DFT results

formula  space group  case  method  theoretical smallest direct gap [eV]
MgZnSi2N4  P21  +1.5% biaxial strain in the (001) plane  HSE06@PBE  5.265